monoclinic HfO<sub>2</sub>(001) hydroxylated to 7.6 bridged OH groups/nm², surface Hf atom (bonded to 6 O, and to O of the adsorbate; 1.1 Å below the adsorbate-free surface's top heavy atom) beside intact adsorbed acetylacetone (enol), adsorbed at an areal density of 0.95/nm²; r2SCAN on r2SCAN+rVV10 geometries (remark: at best metastable, as a reacted form is lower); Q<sub>Bader</sub> of Hf (ground state) 2.65 e; Bader atomic charge q(Hf) in the core-hole final state, hole charge counted 2.80 e